Compound; System; Functional; Remark; Result
amorphous SiO₂ film surface with an areal OH density of 4.1/nm²; reaction O-H* + SiH4 → O-SiH3* + H2, 1.45 nm² cell, gas at 10 Pa; transition-state theory on rev-vdW-DF2//r2SCAN+rVV10; "this method missed its lab check on sticking probabilities; one patch of a glass that a learned potential made; the slab has a lower form"; "E_a(from adsorbed state, 250 °C) in the Arrhenius rate law 1.31 eV; log10 k_fwd (k_fwd in s⁻¹, adsorbed reactant) at 250 °C -1.9; log k_b (base 10, backward reaction, s⁻¹) at 250 °C -10.8; log10 of the reactive sticking probability at 250 °C -14.1"
amorphous Si3N4 with 4.3 NH2 and 4.3 NH per nm²; "reaction N-H* + MoCl5 → N-MoCl4* + HCl at a full inhibitor layer of CF3COOH (bound by CF3COOH + NH2* → C2O2F3* + NH3; 3.4 per nm²), less one molecule per cell,, 1.16 nm² cell, gas at 10 Pa"; transition-state theory on r2SCAN+rVV10; "not checked against measurements; its edge-sharing tetrahedra may be unusually reactive; one patch of a glass that a learned potential made; the slab has a lower form; with estimated vibrations"; "E_a(from adsorbed state, 400 °C) in the Arrhenius rate law 1.30 eV; log10 of the prefactor of the reaction from the adsorbed state in s⁻¹ at 400 °C 13.2; log10 k_fwd (k_fwd in s⁻¹, adsorbed reactant) at 400 °C 3.4; log k_b (base 10, backward reaction, s⁻¹) at 400 °C 12.2; log10 of the reactive sticking probability at 400 °C -6.3"